{"formula": "Y₂RuSi₂ (yttrium ruthenium silicide)", "sg": "P4/mbm", "case": "99Ru Mössbauer parameters", "xc": "DFT-r2SCAN", "isomer shift against Ru metal (Ru) [mm/s]": -0.38, "quadrupole coupling (Ru) [mm/s]": 0.57, "field gradient Vzz (Ru) [×10²¹ V/m²]": 7.39, "field gradient's asymmetry (Ru)": 0.00}
{"formula": "Zr2Co2Au", "sg": "P4/mbm", "xc": "DFT-r2SCAN", "largest spin moment within a sphere [μB]": 1.27, "mean spin splitting in the top 1 eV of filled states [eV]": 0.068, "mean spin splitting in the bottom 1 eV of empty states [eV]": 0.067, "largest spin polarisation of a current [%]": 48, "best other order less best altermagnet [meV per magnetic atom]": 13}
{"formula": "Mn₃GeN", "sg": "Cmcm", "xc": "DFT-r2SCAN", "mean Bader basin volume (Mn) [Å³]": 11.3, "mean Bader basin volume (Ge) [Å³]": 19.6, "mean Bader basin volume (N) [Å³]": 10.8}
{"formula": "C₆H₁₆CdN₂O₁₁", "sg": "C2/c", "xc": "r²SCAN+rVV10", "elastic constant (C46) [GPa]": -2.2}